We ran r²SCAN+rVV10 on H2O2(ads) on bare monoclinic-phase HfO2(001) (coverage 0.95 × 10¹⁴ cm⁻², molecular state) (remark: the surface is metastable, as it has a lower form; at best metastable, as a reacted form is lower in r2SCAN+rVV10; a bond of the surface opens) and found that its minimum O-Hf distance between adsorbate O and surface Hf is 2.19 Å, its shortest hydrogen bond (O-H···O), adsorbate H to acceptor is 1.47 Å, its maximum adsorption-induced O–H bond length change is 0.079 Å and its maximum adsorption-induced O–O bond length change is -0.005 Å. When Pd on Zr's site in monoclinic ZrO2 (P21/c) (charge +2, spin 1, about C1 symmetry, nucleus: O with 1 Pd at 2.10 Å and 3 Zr at 2.20 to 2.53 Å, 3.13 Å from the atom with the most spin) is calculated with r²SCAN on HSE06 geometries (remark: a lower, rearranged state exists; in a test radical the isotropic part was over 25% off the all-electron value), the a_iso(¹⁷O) is -6.89 MHz and the ¹⁷O dipolar hyperfine coupling T (A∥ = a_iso + 2T) is -5.18 MHz. When an O atom (bonded to 2 In and 1 Zn; to 3 In and 1 Zn without the defect; 2.23 Å from the defect) at an O vacancy (charge +2; the missing O was bonded to 3 In; nearest metals In at 2.4 Å, In at 2.5 Å, In at 3.0 Å, Zn at 3.1 Å and In at 3.2 Å) in amorphous In-Ga-Zn-O (In:Ga:Zn = 3:1:1) is calculated with HSE06 on r²SCAN geometries (remark: such values missed their lab check; a learned potential made the glass), the ¹⁷O C_Q is 3.30 MHz. When Ru(tmm)(CO)3 adsorbed on Al-terminated RuAl(100) precovered with 14.9 Al per nm² (1.61 nm² cell, tmm: trimethylenemethane) is calculated with RPBE//rev-vdW-DF2 (remark: the same calculation in rev-vdW-DF2 missed its lab check on clean surfaces; the surface itself rearranges; an adsorbed state may be short-lived; the layer is metastable), the binding energy to the surface (negative if bound) is 0.44 eV. We ran r²SCAN on HSE06 geometries on the Zr–O complex (Zr_Y–O_i) in cubic Y2O3 (charge 0, spin 1/2, on the Y site with 6 O at a mean 2.28 Å, about C1 symmetry, nucleus: O with 4 Y at 2.23 to 2.32 Å, 2.82 Å from the atom with the most spin) (remark: this charge is never the stable one) and found that its oxygen-17 quadrupole coupling constant (QCC) is -0.77 MHz and its integrated spin magnetization in the atom's Voronoi volume is 0.033 electrons. When the protonolysis reaction HfI4(g) + H2O2(g) → Hf(OOH)I3(g) + HI(g) is calculated with ωB97M-V//ωB97X-D3(BJ), the quantum tunnelling correction factor at 100 °C from the Eckart model for the highest transition state is 1.1, the quantum tunnelling correction factor at 200 °C from the Eckart model for the highest transition state is 1.1, the quantum tunnelling correction factor at 300 °C from the Eckart model for the highest transition state is 1.1 and the quantum tunnelling correction factor at 400 °C from the Eckart model for the highest transition state is 1. We ran harmonic transition-state theory on r²SCAN+rVV10//rev-vdW-DF2 on the elementary step CHCCHCCHO* + O* → CHCCHCCO* + OH* on Rh(100) (remark: the same calculation in rev-vdW-DF2 missed its lab check on barriers) and found that its log10 of the forward reaction rate per site in s⁻¹ at unit coverages and 200 °C is -2.5, its log10 of the forward reaction rate per site in s⁻¹ at unit coverages and 300 °C is 0.3, its log10 of the forward reaction rate per site in s⁻¹ at unit coverages and 400 °C is 2.3 and its common logarithm of the rate constant of the back reaction in s⁻¹ per site, at 300 °C and unit coverages is 0.3. We ran r²SCAN+rVV10 on the reaction Ni(NMe2)* + F* + HNMe2(g) → Ni(NMe2)2* + HF(g) at a top Ni atom (originally bonded to 5 F) on NiF2 surface with (110) orientation (surface area of 1.20 nm² per cell) (remark: not checked against measurements) and found that its reaction energy of the ligand's uptake is 1.46 eV.